Task: estimate the r2SCAN+D3(BJ)+SOC result for hexagonal WV3S8 (P-6m2, no. 187).
Answer: magnetization M 0.24 μ_B/atom

Task: estimate the HISS result for tetragonal TiCd2 (P4/nmm, no. 129) (using the TiAg2 cell parameters).
Answer: N(E) within ~0.2 eV of EF 0.468 states/eV per atom